Within the RPA on a reaction (on r2SCAN's orbitals), Cu2CdSnSe3S (space group #8) is found to have an energy cost of releasing solid selenium (RPA) of 0.70 eV per Se atom.
BaTi5O11 (barium pentatitanate) (space group #14) was studied in r2SCAN+U, where its net magnetic moment μ equals 0.00 μB per atom.
Within r2SCAN meta-GGA, rock salt zirconium carbide (space group #225) is found to have a net magnetic moment μ of 0.00 μB per atom.
Within r2SCAN meta-GGA, WC-type ZrSe is found to have a B0 of 126 GPa.